When a neutral V<sub>Si</sub> center (site 1 of 5) in GeSi<sub>5</sub>N<sub>8</sub> (Pm, monoclinic) (28-atom host supercell) is calculated with DFT (PBEsol), the calculated max. energy gap near E<sub>F</sub> is 3.118 eV and the calculated gap between the highest occupied and lowest unoccupied levels is 0.000 eV.